With r2SCAN, we obtain for Li3Ca2TaO6 in No. 12 a r2SCAN gap without SOC of 4.97 eV.
With r2SCAN, we obtain for Cs8Br3Cl4F in No. 12 a r2SCAN gap without SOC of 5.12 eV.